AgZrSb (Pnma) / PET-OMat-S (machine-learned potential) / atomic volume: 21.6 Å³ per atom